Calculated properties

| compound | case | method | remark | Bader charge on the reacting O atom in the transition state [e] | Bader charge on the reacting Ru atom in the transition state [e] | Bader charge on the reacting C atom in the transition state [e] |
|---|---|---|---|---|---|---|
| methylated a-SiO₂ representing SiOCH, with surface densities of 2.8 nm⁻² for Si-CH₃ and 1.4 nm⁻² for OH | reaction Ru(tmm)(CO)3 → Ru(tmm)(CO)2* + CO (Ru(tmm)(CO)3 = tricarbonyl(trimethylenemethane)ruthenium) at a full inhibitor layer of methanesulfonic acid (bound by MeSO3H + OH* → CH3SO3* + H2O; 0.7 per nm²), 1.45 nm² supercell | r2SCAN+rVV10 | one patch of a glass that a learned potential made; the slab may have a lower form | -1.67 | 0.86 | 1.15 |